When PtSi2 (Fm-3m) is calculated with rMS-RPBEl, the atomic volume is 16.0 Å³ per atom.
When Si2CGe (Fmm2) (-1.6% uniaxial strain along [001]) is calculated with SCAN+rVV10, the atomic volume is 16.1 Å³ per atom.